compound & space group & theory & avg. 1NN shell distance (Cd site) [Å] \\
\hline
Na2CdSnSTe3 & Cm & PBEsol & 2.561 \\